crystal & symmetry & system & functional & result \\
\hline
PdCm$_4$O$_7$ & No. 2 & - & DFT (r2SCAN) & nearest-neighbour bond length d(Pd–O) 2.03 Å; nearest-neighbour distance d(Cm–O) 2.28 Å \\
Sc$_{13}$Sn$_2$ & No. 2 & Sn-119 Moessbauer spectrometry & DFT (r2SCAN) & Sn Mössbauer isomer shift with respect to CaSnO$_3$ or SnO$_2$ 1.75 mm/s; tin quadrupole splitting Δ 0.35 mm/s; EFG V$_{zz}$ (Sn) -4.03 ×10²¹ V/m²; (V$_{xx}$ − V$_{yy}$)/V$_{zz}$ at the Sn site 0.46 \\
CmSb$_3$O$_9$ & No. 63 & Sb-121 Moessbauer spectrometry & DFT (r2SCAN) & mean isomer shift δ with respect to InSb 8.38 mm/s \\
ScAlSi & No. 189 & - & DFT (r2SCAN) & calculated band gap 0.00 eV \\
Y$_7$Pd$_2$Zn & No. 127 & - & DFT (r2SCAN) & ω$_p$ 1.97 eV; rms electron group velocity at E$_F$ 1.87 ×10⁵ m/s; ρ·λ 26.1 ×10⁻¹⁶ Ω m²; smallest intraband plasma frequency 1.61 eV; largest intraband plasma frequency 2.55 eV; best-axis ρλ 17.2 ×10⁻¹⁶ Ω m² \\
MgTa$_3$B$_8$ & No. 191 & - & DFT (r2SCAN) & reflectivity (450 nm) 50 %; reflectivity (550 nm) 51 %; reflectivity (633 nm) 61 %; reflectivity (650 nm) 63 % \\
VOSe & No. 156 & - & r2SCAN+rVV10 & wavelength of the reflectance dip 650 nm; dip reflectivity R$_{dip}$ 32 % \\
ordered CaTe$_{0.2}$Se$_{0.8}$ & No. 87 & - & r2SCAN+rVV10 & volume 27.0 Å3/atom \\
Rb$_4$NaMg$_3$F$_{12}$ & No. 229 & - & DFT (r2SCAN) & D(E$_F$) 0.66 per eV per atom \\
CaCo3B2 & P6/mmm & - & DFT (r2SCAN) & C$_{abs}$/V of a small sphere in water (400–700 nm) 17 μm²/μm³; C$_{abs}$/V of a small sphere in water (700–1350 nm) 6.7 μm²/μm³ \\
Cs3Cr2Br7 & I4/mmm & - & hybrid DFT (HSE06) & magnitude of the largest Cr magnetic moment within atomic spheres 3.61 μB \\
MgMn$_2$S$_4$ & No. 141 & - & DFT (r2SCAN) & heat of formation -1.09 eV per atom \\
Cs$_3$Na$_3$CdCl$_8$ & No. 166 & - & r2SCAN+SOC & band gap E$_g$ including spin-orbit coupling (r2SCAN) 4.65 eV \\
ZrIrPdSn & No. 216 & - & DFT (r2SCAN) & real dielectric function ε$_1$(633 nm) 8.5; ε$_2$ at 633 nm 19 \\
Rb$_2$NbI$_2$Cl$_4$ & No. 69 & - & r2SCAN+rVV10 shifted to the HSE06 gap & calculated onset energy in excess of the band gap E$_g$ 0.42 eV; lowest photon energy with direct absorption coefficient α$_{dir}$ ≥ 10 μm⁻¹ 2.95 eV; α at 589 nm (direct transitions only) 0.026 per μm; theoretical maximum power conversion efficiency of a 0.5 μm thick solar cell from direct absorption 5.3 % \\
Hf2CoRhBi2 & Pm & - & hybrid DFT (HSE06) & calculated band gap 0.95 eV \\
spinel CuCo$_2$Se$_4$ & - & - & DFT (r2SCAN) & elastic constant C$_{11}$ 157 GPa; elastic constant C$_{12}$ 74.8 GPa; elastic constant C$_{44}$ 36.3 GPa \\
Y$_3$Zr$_2$N$_4$ & No. 164 & - & r2SCAN+rVV10 & net magnetic moment μ 0.00 μB/atom \\
CsCaHgCl5 & C2/c & - & r2SCAN+rVV10 & EFG V$_{zz}$ (Cs) 6.21 ×10²¹ V/m²; (V$_{xx}$ − V$_{yy}$)/V$_{zz}$ at the Cs site 0.46; absolute value of the nuclear quadrupole coupling constant of cesium 0.515 MHz; highest pure quadrupole resonance frequency of cesium 0.108 MHz; EFG V$_{zz}$ (Ca) -2.71 ×10²¹ V/m²; (V$_{xx}$ − V$_{yy}$)/V$_{zz}$ at the Ca site 0.36 \\
CaFe$_2$O$_2$(AsO$_4$)$_2$ & No. 12 & - & r2SCAN+U & heat of formation -1.63 eV per atom \\
CaPd$_4$Au$_8$ & No. 139 & - & DFT (r2SCAN) & shear modulus of elasticity 32.4 GPa; elastic modulus (E) 89.5 GPa; lateral contraction ratio ν 0.38; density ρ 14.4 g/cm3; bulk modulus (K) 125 GPa; universal anisotropy index A^U 1.3 \\
LiNi2TeO6 & R3 & - & r2SCAN+U & Bader partial charge averaged over Li sites 0.91 e; Bader partial charge averaged over Ni sites 1.42 e; Bader partial charge averaged over Te sites 3.38 e; Bader partial charge averaged over O sites -1.19 e \\
C$_{10}$H$_{14}$LiN$_5$O$_3$ & No. 2 & - & r2SCAN+SOC & spin splitting of the valence band 0.00 meV; valence-band linear Rashba/Dresselhaus spin-splitting coefficient 0.00 eV Å; conduction-band spin splitting 0.00 meV; conduction-band spin-splitting coefficient α 0.00 eV Å \\
Y2Ir3Si5 & Ibam & - & DFT (r2SCAN) & ⟨ε$_2$^inter⟩ (800–2500 nm) 30 \\